Calculated properties

1. (112̄0)-oriented AlGa₂B₂As₅ surface (space group #160), film 3.7 angstroms in thickness: DFT-PBEsol (remark: doubtful: this method may have relaxed the cell to another structure than the given one) ionization potential 5.40 eV
2. InSbS₂Se (space group #11), sheet, 1L: r²SCAN+D3(BJ) ionization potential 6.01 eV